DFT results

Formula & Symmetry & Case & Method & Density of states within about 0.2 eV of the Fermi level [states/eV per atom] & Energy relative to the unstrained cell [meV/atom] & Mean in-plane stress, positive in tension [GPa] \\
\hline
BiTi$_3$ & P6$_3$/mmc, no. 194 & -1% biaxial strain parallel to (0001) & DFT (PBE) & 1.582 & 2.314 & -1.915 \\